harmonic transition-state theory on rev-vdW-DF2 predicts that the reaction Ru(CH2CHCHCH2)(PhEt)* → Ru(cyclo[C(CHCH3)CHCHCHCHCH])(CH2CHCHCH2)* + H* on Ru(0001) precovered with 7.5 NH per nm² (1.59 nm² cell, PhEt: ethylbenzene) (remark: this method missed its lab check on clean surfaces' barriers; may be too fast, as any rise to the separated fragments isn't counted) has a lg(k_fwd/s⁻¹) at 200 °C of 7.2, a lg(k_fwd/s⁻¹) at 300 °C of 8.2, a lg(k_fwd/s⁻¹) at 400 °C of 8.9 and a decadic logarithm of the reactive sticking coefficient at 300 °C in the absence of blocking by the layer of -1.5. harmonic transition-state theory on optB88-vdW//rev-vdW-DF2 gives *CH3CHOH → *CH3CHO + *H over Cu(111) (remark: the same calculation in rev-vdW-DF2 missed its lab check on barriers) a lg(k_fwd/s⁻¹) at 200 °C of 9.1, a lg(k_fwd/s⁻¹) at 300 °C of 10.1, a lg(k_fwd/s⁻¹) at 400 °C of 10.8 and a log10(k_rev/s⁻¹) at 300 °C, per site at unit coverages of 4.9.